First-principles data

MoWNb2S4Se4 (space group Pmm2, no. 25)
functional: PET-MAD-S 1.6 (machine-learned potential)
remark: doubtful: it includes the strain energy of another functional's geometry
energy relative to the composition-weighted average of MoNbS2Se2 and WNbS2Se2 in their P-6m2 forms: 0.093 meV/atom